First-principles data

PBEsol run on ScCrIr6 in P4/mmm finished: ρ = 18.38 g/cm^3, average nearest-neighbor distance = 2.651 Å, a = 5.444 Å, c-axis lattice parameter = 3.811 Å, average distance from the Sc site to its 12 nearest neighbors = 2.753 Å
r2SCAN run on Mg2SSe in Pmmn finished: ρ = 3.499 g/cm^3, average nearest-neighbor distance = 2.621 Å, a = 3.763 Å, unit-cell parameter b = 5.338 Å, c-axis lattice parameter = 7.543 Å, average distance from the Mg site to its 6 nearest neighbors = 2.666 Å